Crystal  Space group  System  Functional  Result
CdHgSe₂  Cm, No. 8  -  DFT-PBEsol  ⟨dNN⟩ (Se site, 4-fold coordination) 2.645 Å
K2Sb2Al2O7  P-3m1  +1.2% shear strain between [1-100] and [0001]  HSE06@PBE  computed bandgap energy 4.46 eV